At the rev-vdW-DF2 level, the (010) face of monoclinic InGa3N2Sb2 (space group Cm) (thickness t = 3.8 Å) shows an EA of 3.4 eV.